Simulation summary

a Si dangling bond (backed by three O) with added F near the interface of SiO2 on Si(001) (a-SiO2 side of interface 1, d = 3.1 Å) was studied in HSE06 (remark: one site in one model; shallow levels aren't counted; a lower structure may be missing), where its thermodynamically stable charge state across the entire band gap of Si equals 0.00 e.